Computed values

With DFT-PBE, we obtain for TaNb4C5 in R-3m (+0.75% shear strain between [11-20] and [0001]) a nearest-neighbor distance averaged over all atoms of 2.231 Å, a smallest first-neighbour distance of carbon of 2.225 Å and a distance from C to its farthest first-shell neighbor of 2.261 Å.
With DFT-PBE, we obtain for In4YAl3N8 in Cm, #8 a calculated direct gap Eg,dir of 0.884 eV.
With MACE-MPA-0 (machine-learned potential), we obtain for Pd3Ni3Cd2N2 in P4mm, #99 (remark: doubtful: it relaxed to a cell whose proportions differ from the given one's by over 8%) a cell volume per atom of 13 Å^3/atom.
With DFT-r2SCAN, we obtain for sodium niobate in Pm-3m, #221 a GH of 112.2 GPa, a Hill-averaged Young's modulus of 283.4 GPa, an E − E(R-3) of 31.53 meV per atom, a polycrystalline Poisson's ratio ν (Hill average) of 0.263 and a polycrystalline longitudinal sound velocity of 8.883 km/s.
With EAM (force field), we obtain for CoAgCu6 in P4/mmm, #123 (biaxially strained by -1% in the (001) plane) a cell volume per atom of 13 Å^3/atom.
Calculations on vanadium monotelluride in Cmcm, #63 with DFT-HSE06 yield a calculated band gap of 0.3 eV.
Calculations on ordered Hf0.5Zr0.5GeN2 in Pmm2, #25 with MACE-MPA-0 (machine-learned potential) yield a formation energy from the elements of -0.4 eV/atom.
With DFT-PBE, we obtain for NbW2MoSe8 in P3m1, #156 (remark: doubtful: it includes the strain energy of another functional's geometry) a formation energy from the elements of -0.6 eV/atom.